DFT results

mBEEF run on FeMo₂B₂ [No. 127] finished: net spin moment = 0.44 μ_B/atom